DFT results

1. Na2ZnTaO4 in P-6m2, no. 187, N replacing O (N_O) (next to 3 Ta), 25% N doping: r²SCAN lattice constant a 3.542 Å, lattice constant c 9.528 Å, mean distance from the doped site to its 3 nearest neighbours 2.045 Å
2. Pt in Fm-3m, Au substituting for Pt, 1 in 27: PBE lattice constant a 3.975 Å, mean distance from the doped site to its 12 nearest neighbours 2.820 Å, change in volume per atom 0.487 %
3. Co4HfZrSi4 in C2/m, no. 12: r²SCAN lattice constant a 10.27 Å, lattice constant b 3.708 Å, lattice constant c 7.417 Å, density 7.788 g/cm³, mean distance to the nearest neighbour 2.348 Å, β of the conventional cell 111.2 °
4. TiTa2Ru3 in P4/mmm, no. 123: PBEsol lattice constant a 3.052 Å, lattice constant c 9.674 Å, density 13.14 g/cm³, mean distance to the nearest neighbour 2.679 Å, shortest distance between two atoms 2.639 Å
5. InGa2Al3As6 in Pm, no. 6: PBEsol lattice constant a 7.037 Å, lattice constant b 4.059 Å, lattice constant c 9.942 Å
6. Sb4SeTe5 in P2/m, no. 10: rev-vdW-DF2 lattice constant a 7.388 Å, lattice constant b 4.271 Å, lattice constant c 10.37 Å, β of the conventional cell 103.5 °
7. ZrTaC2 in P-3m1, V substituting for Zr (site 2 of 2), 1 in 9: PBEsol lattice constant a 3.198 Å, lattice constant c 15.67 Å, mean distance from the doped site to its 6 nearest neighbours 2.208 Å, change in volume per atom -1.739 %
8. In3GaTeSe3 in P3m1, no. 156, Bi replacing Te (Bi_Te), site fraction 1/4: PBE+D3(BJ) lattice constant a 4.006 Å, lattice constant c 16.95 Å, mean distance from the doped site to its 3 nearest neighbours 2.927 Å, change in volume per atom -0.589 %